* YPtSi (P-6m2, hexagonal): r2SCAN meta-GGA 4d-projected local density of states at the Fermi level per eV per yttrium atom 0.87, 5d-projected local density of states at the Fermi level per eV per platinum atom 0.31, 3p-projected local density of states at the Fermi level per eV per silicon atom 0.62
* LaMgCu2Ga2 (P-3m1, trigonal): r2SCAN meta-GGA (remark: metallic, and in good metals electrons carry most of the heat) ratio of bulk to shear moduli (K/G) 1.79, P-wave velocity VP 4.76 km/s, sound velocity vT (shear mode) 2.70 km/s, Debye-averaged speed of sound 3.00 km/s, characteristic Debye temperature Θ 336 K, amorphous limit of the lattice thermal conductivity 0.80 W/m-K